compound; symmetry; system; functional; remark; isotropic ⁶⁹Ga hyperfine coupling a [MHz]; axial ⁶⁹Ga hyperfine coupling b (A∥ = a + 2b) [MHz]
zincblende gallium(III) arsenide; -; N substitutional on As complexed with the Ga vacancy, charge -1, spin 1, about Cs symmetry, nucleus: Ga with 4 As at 2.44 to 2.47 Å, 2.44 Å from the atom with the most spin, mean of 2 alike; PBEsol on HSE06 geometries; the isotropic part lacks core polarization; -9.74; 1.77
wurtzite gallium(III) nitride; P63mc; Pt substitutional on Ga, charge 0, spin 3/2, about C3v symmetry, nucleus: Ga with 4 N at 1.94 to 1.95 Å, 3.22 Å from the atom with the most spin, mean of 3 alike; DD-PBE0 on HSE06 geometries; the isotropic part lacks core polarization; -2.11; 0.85